DFT results

compound; space group; functional; enthalpy of formation [eV/atom]
Hg2AuTe2F; Pm; r²SCAN+D4; -0.53